DFT results

compound; space group; case; theory; remark; result
V4Pt; R-3m; (10-11) surface, 10.5 Å film; WC; doubtful: it includes the strain energy of another functional's geometry; surface energy per unit area 3.0 J m⁻²
Ta2Nb4As3P3; Cm; neutral Ta vacancy (next to 2 As and 4 P), 36-atom cell, from the pure elements; r²SCAN+SOC; doubtful: it includes the strain energy of another functional's geometry; defect formation enthalpy ΔHf 3.8 eV
θ-Al2O3(001); C2/m; 10.9 Å film; DFT-LDA; -; ionization energy 6.9 eV
O6Sc2VZn; P1; F substitutional on O (F_O) (site 3 of 6), 1 in 18; HSE06 hybrid DFT; -; "theoretical widest DOS gap near the Fermi level EF 2.242 eV; theoretical HOMO-LUMO energy gap ΔEHL 2.242 eV; total spin moment per cell 4 μB; highest spin magnetic moment among all atomic sites 1.608 μB"
Pt2S3Se5Ti2; Pm; neutral S vacancy (V_S) (site 1 of 3), 24-atom cell, from the pure elements; DFT-LDA; doubtful: it includes the strain energy of another functional's geometry; defect formation enthalpy ΔHf 3.5 eV
C6Nb5Ta2Ti; Amm2; -; DFT (PBEsol); -; cell volume per atom 12 Å³ per atom
Se6TaTiZr; -; Sn substitutional on Ti (Sn_Ti) in a sheet, 1 in 4; WC; doubtful: it includes the strain energy of another functional's geometry; substitution energy E_sub 2.8 eV
Ag6SrZn6; C2/m; -; r²SCAN+SOC; -; density of electronic states g(E) within roughly 0.4 eV on either side of the Fermi level 0.311 states/eV per atom
FeGe2(100); I4/mcm; 8.7 Å film; DFT (PBEsol); -; work function φ 4.8 eV
BCo3(100); Pnma; 7.6 Å film; DFT (PBEsol); -; work function φ 4.8 eV
AuCsSe3U; Cmcm; -; DFT (PBEsol); -; cell volume per atom 29 Å³ per atom
Cu2OTi4; Fd-3m; Nb substitutional on Cu (Nb_Cu), 1 in 8; DFT (PBEsol); -; "density of electronic states g(E) within roughly 0.4 eV on either side of the Fermi level 0.903 states/eV per atom; total spin moment per cell 0.001 μB; highest spin magnetic moment among all atomic sites 0.000 μB"
HfLa2O7Zr; Imma; neutral Hf vacancy (V_Hf), 44-atom cell; HSE06 hybrid DFT; -; "theoretical widest DOS gap near the Fermi level EF 3.190 eV; theoretical HOMO-LUMO energy gap ΔEHL 0.849 eV; total spin moment per cell 4 μB; highest spin magnetic moment among all atomic sites 0.779 μB"
scheelite CaO4W; -; -; r2SCAN meta-GGA; -; "theoretical widest DOS gap near the Fermi level EF 4.604 eV; theoretical HOMO-LUMO energy gap ΔEHL 4.604 eV"
AlInZr2(110); P4/mmm; 8.6 Å film; r²SCAN+rVV10; -; surface energy per unit area 1.6 J m⁻²
AlF6Fr2Tl; Fm-3m; Zn substitutional on Al (Zn_Al), 1 in 4; DFT (PBEsol); doubtful; "total spin moment per cell 0.250 μB; highest spin magnetic moment among all atomic sites 0.028 μB"
Cd3ZnSTe3; R3m; (11-20) surface, 11.0 Å film; HSE12; -; electron affinity 3.6 eV
Ca2MnSe4Sn; P2/m; neutral interstitial O atom (O_i), 32-atom cell; r2SCAN meta-GGA; -; "total spin moment per cell 20 μB; highest spin magnetic moment among all atomic sites 4.566 μB"
CsBr; -; (10-10) film, about 13 Å thick, with Tl for the outermost Cs; r2SCAN meta-GGA; -; theoretical E_gap 3.8 eV
Ag2La5Zn; I4/mcm; neutral La vacancy (V_La) (14-fold site), 32-atom cell, from the pure elements; HSE06 hybrid DFT; doubtful: it includes the strain energy of another functional's geometry; defect formation enthalpy ΔHf 1.3 eV
IrCoNiAl3; Amm2; -; SevenNet-l3i5 (machine-learned potential); -; E_form -0.8 eV/atom
GeMnNa2O4; Pc; neutral Na vacancy (V_Na) (site 1 of 2), 32-atom cell; r²SCAN+rVV10; -; "total spin moment per cell 19 μB; highest spin magnetic moment among all atomic sites 4.093 μB"
La2MgOY; P4/mmm; -; HISS; -; density of electronic states g(E) within roughly 0.4 eV on either side of the Fermi level 0.678 states/eV per atom
Ge2Hf2Ti; C2/m; -; DFT (PBEsol); -; density of electronic states g(E) within roughly 0.4 eV on either side of the Fermi level 0.676 states/eV per atom